Within DFT (r2SCAN), Na₄BiInO₆ (C2) is found to have an elastic constant (C44) of 39.8 GPa, an elastic constant (C55) of 42.6 GPa, an elastic constant (C66) of 61.6 GPa, an elastic constant (C15) of 6.0 GPa, an elastic constant (C25) of -1.0 GPa and an elastic constant (C35) of 2.4 GPa.

La₂FeInO₆ (P2₁/c) was studied in r2SCAN+U, where its elastic constant (C46) equals -4.2 GPa.

C₂H₈Cl₆CuNZr (P2₁/c) was studied in r2SCAN+rVV10, where its elastic constant (C44) equals 7.6 GPa, its elastic constant (C55) equals 10.6 GPa, its elastic constant (C66) equals 9.3 GPa, its elastic constant (C15) equals 0.7 GPa, its elastic constant (C25) equals -2.0 GPa and its elastic constant (C35) equals -1.2 GPa.

Cs₃Tl₂Br₇ (I4/mmm) was studied in r2SCAN+rVV10, where its elastic constant (C11) equals 33.5 GPa, its elastic constant (C12) equals 13.7 GPa, its elastic constant (C13) equals 12.0 GPa, its elastic constant (C33) equals 33.4 GPa, its elastic constant (C44) equals 3.4 GPa and its elastic constant (C66) equals 5.4 GPa.

Sc₂Ir₅P₂ (P4/mmm) was studied in DFT (r2SCAN), where its elastic constant (C11) equals 399 GPa, its elastic constant (C12) equals 149 GPa, its elastic constant (C13) equals 155 GPa, its elastic constant (C33) equals 392 GPa, its elastic constant (C44) equals 119 GPa and its elastic constant (C66) equals 152 GPa.

Na₂SnGe₂O₆(OH)₂ (P-1) was studied in DFT (r2SCAN), where its elastic constant (C24) equals -3.0 GPa, its elastic constant (C25) equals 1.6 GPa, its elastic constant (C26) equals 15.3 GPa, its elastic constant (C34) equals 8.8 GPa, its elastic constant (C35) equals -2.1 GPa and its elastic constant (C36) equals -4.4 GPa.

Within r2SCAN+rVV10, C₁₀H₈I₃N₂Sb (P-1) is found to have an elastic constant (C24) of -4.1 GPa, an elastic constant (C25) of 0.5 GPa, an elastic constant (C26) of 30.0 GPa, an elastic constant (C34) of -0.9 GPa, an elastic constant (C35) of -0.7 GPa and an elastic constant (C36) of -3.7 GPa.

Ca₂Mn₂Si₄O₁₁(OH)₄·2H₂O (C2) was studied in r2SCAN+U, where its elastic constant (C44) equals 40.9 GPa, its elastic constant (C55) equals 55.5 GPa, its elastic constant (C66) equals 39.8 GPa, its elastic constant (C15) equals -24.4 GPa, its elastic constant (C25) equals -10.7 GPa and its elastic constant (C35) equals -14.2 GPa.